{"formula": "gas-phase reaction In(NMe2) → InH + MeN=CH2", "xc": "ωB97M-V//PBE0-D3(BJ)", "remark": "not checked against measurements; the saddle lies below the separated products", "enthalpy of activation at 298 K (one step) [kJ mol⁻¹]": 133.1, "one-step Gibbs energy of the transition state relative to the reactants at 298 K and 1 bar [kJ mol⁻¹]": 130, "one-step Gibbs energy of the transition state relative to the reactants at 500 K and 1 bar [kJ mol⁻¹]": 128, "one-step Gibbs energy of the transition state relative to the reactants at 700 K and 1 bar [kJ mol⁻¹]": 126}
{"formula": "gaseous MnOCl2⁺", "case": "quintet, rearranged, cation of: dichlorooxomanganese", "xc": "ωB97X-D3(BJ)", "lowest Hirshfeld spin population on a single Cl atom": -0.04, "highest Hirshfeld-partitioned spin population at a single Cl center": 0.13}
{"formula": "a 3-atom Au cluster on hydroxylated α-Al2O3(0001), with 15.3 bridging OH per nm²", "case": "unreacted with the surface", "xc": "rev-vdW-DF2", "remark": "the same calculation in r2SCAN+rVV10 missed its lab check; may include a change of the surface itself; the flat form isn't level", "energy of the heaped or upright form less the flat-lying form [eV]": -0.51}
{"formula": "the gas-phase ion-pair formation e⁻ + Si(OSiH3) → Si⁺ + SiH3O⁻ + e⁻", "xc": "B2GP-PLYP-D3(BJ)//ωB97X-D3(BJ)", "remark": "not checked against measurements", "thermodynamic energy threshold E_thr at 0 K [eV]": 10.06}